First-principles data

| formula | case | method | remark | log10 of the equilibrium site occupancy (fraction of sites) by the intact molecule at 250 °C, neglecting reactions |
|---|---|---|---|---|
| SiO2(101) (α-cristobalite, 4.9 surface Cl/nm²) | RuO4 adsorbed, A = 1.63 nm², P = 10 Pa | transition-state theory on optB88-vdW//r2SCAN+rVV10 | not checked against measurements | -7.8 |
| bare W(110) surface | tetraisopropoxohafnium adsorbed on a full inhibitor layer of butanethiol (bound by BuSH → C4H9S* + ½ H2; 6.1 per nm²), A = 1.48 nm², P = 10 Pa | transition-state theory on rev-vdW-DF2//r2SCAN+rVV10 | not checked against measurements; with estimated vibrations | -10.7 |
| monoclinic HfO2(001) (aminated, bridging NH2: 3.8 nm⁻², bridging OH: 3.8 nm⁻²) | HfCl4 adsorbed on a full inhibitor layer of butanethiol (bound by BuSH + NH2* → C4H9S* + NH3; 3.8 per nm²), A = 1.06 nm², P = 10 Pa | transition-state theory on HSE06-D3(BJ)//r2SCAN+rVV10 | not checked against measurements; the slab has a lower form; with estimated vibrations | -9.2 |
| clean TiN(100) surface | Mo(CO)6 adsorbed on a full inhibitor layer of hexanethiol (bound by HexSH → C6H13S* + ½ H2; 5.6 per nm²), A = 1.78 nm², P = 10 Pa | transition-state theory on r2SCAN+rVV10 | not checked against measurements; its electronic state is in doubt; with estimated vibrations | -10.4 |